DFT results

hybrid DFT (HSE06) predicts that AlGaLi2O4 (P2/m) has a calculated bandgap energy of 6.84 eV.
r²SCAN+rVV10 predicts that ZrSnTe4 (Cmc21) (remark: without LO-TO splitting) has a maximum zone-center phonon frequency (no LO-TO splitting) of 224 cm^-1.
DFT (PBEsol) gives NaCoBeH6 (P3m1) an enthalpy of formation of -0.21 eV per atom.
DFT (PBEsol) predicts that HgGa3 (R-3m) has a magnetic moment per atom of 0.00 Bohr magnetons per atom.
DFT (r2SCAN) gives NbK3O4 (Pmn21) a volumetric mass density of 2.64 g/cc, a decomposition energy (negative if stable) of 16 meV/atom and an atomisation energy per atom of 4.92 eV per atom.
DFT (PBEsol) predicts that RhScH (P4/mmm) has a volumetric mass density of 7.01 g/cc and a DOS at E_F of 0.30 per eV per atom.
DFT-LDA gives CeLiCs2Cl6 (Fm-3m) a 1/α at 30.4 nm (TDDFT) of 99.0 nm, a 1/α at 58.4 nm (TDDFT) of 11.8 nm, a TDDFT reflectance at 30.4 nm of 0.46 %, a TDDFT reflectance at 58.4 nm of 7.5 % and a 1/e absorption depth at 30.4 nm normalised to that at 58.4 nm of 8.4.
r²SCAN+rVV10 gives BiB3S6 (P21/c) a static dielectric constant of 8.3.
the Bethe-Salpeter equation (on r²SCAN's bands, from G0W0's gap) predicts that BaO (P63/mmc) (gap: G0W0) has a calculated lowest dipole-allowed excitonic transition energy (using the G_0W_0 gap) of 3.75 eV.
hybrid DFT (HSE06) gives Na2SrZnBi2 (R-3m) a calculated bandgap energy of 0.56 eV.
DFT (r2SCAN) gives PdMgSr (P-62m) a volumetric mass density of 4.85 g/cc, a decomposition energy (negative if stable) of 19 meV/atom, an atomisation energy per atom of 3.05 eV per atom and a DOS at E_F of 0.36 per eV per atom.
DFT (r2SCAN) gives RhMg2 (I4/mmm) an enthalpy of formation of -0.43 eV per atom.
hybrid DFT (HSE06) gives SnCaP2Se6 (P-1) a calculated lowest direct bandgap of 2.33 eV.
hybrid DFT (HSE06) predicts that InCuBaS3 (Cmcm) has a calculated bandgap energy of 1.44 eV.
DFT (PBEsol) predicts that SrTl5 (Cmmm) has a magnetic moment per atom of 0.00 Bohr magnetons per atom.
DFT (r2SCAN) predicts that CaMgAg2 (P4/mmm) has a magnetic moment per atom of 0.00 Bohr magnetons per atom.
hybrid DFT (HSE06) gives full-Heusler AuBa2Sb an ε_inf of 14.59, a lowest zone-centre optical mode frequency of 40 cm^-1 and a highest zone-centre vibrational frequency including the LO shift of 124 cm^-1.
optB86b-vdW gives Zr2HCl6 (Amm2) a magnetic moment per atom of 0.00 Bohr magnetons per atom.
DFT (r2SCAN) gives Pt2ZrIn (P63/mmc) a magnetic moment per atom of 0.00 Bohr magnetons per atom.
hybrid DFT (HSE06) gives Rb2O (Pnma) a calculated lowest direct bandgap of 3.39 eV.
a learned potential predicts that Cu5Zn4Ga (R-3m) (pair: Ga Zn) has a lowest two-atom swap energy from a machine-learned potential (MLIP-relaxed cells, no DFT relaxation) of -0.02 eV and an energy above the parent crystal of the most favorable other chemical ordering, from a machine-learning interatomic potential in cells optimized by it and not by DFT (smallest cells, or any if clearly below the parent) of -1 meV/atom.
r²SCAN+rVV10 gives Rb2Zn10P3I13 (Cm) a magnetic moment per atom of 0.00 Bohr magnetons per atom.
r²SCAN+rVV10, from the Fermi surface predicts that TlTa2Te4 (R-3m) has an average plasma frequency ω_p of 2.58 eV.
DFT (r2SCAN) predicts that L12 Mg3In (Pm-3m) has a volumetric mass density of 3.51 g/cc, a decomposition energy (negative if stable) of -7 meV/atom, an atomisation energy per atom of 1.99 eV per atom and a DOS at E_F of 0.37 per eV per atom.